Computed values

| Crystal | System | Functional | Remark | Shift of the top interface's electron barrier from the unmodified interface's [eV] |
|---|---|---|---|---|
| shorted FeCAP made of (001)-oriented Pca21 Hf0.5Zr0.5O2 and W(110) electrodes | N = 8 cation planes, ordered solid solution, bcc W coherently strained to the film, abrupt single-domain slab, P measured from cubic Fm-3m fluorite, one monolayer of Mo in place of the top electrode's first plane, polarized away from the top interface | PBEsol on r2SCAN+rVV10 geometries | not checked against measurements | 0.06 |